HSE06 run on gallium(III) nitride (GaN), H–H complex (H_{i}–H_{i}), in its lowest form at each charge (remark: not checked against measurements) finished: relaxation volume ΔV_rel of the 0 charge state = 4.9 Å³, dE_f/dε for biaxial strain in the (001) plane, tension positive, q = 0 = -107 meV/%, dE_f/dε (uniaxial stress ∥ [100], tensile ε > 0, q = 0) = -36 meV/%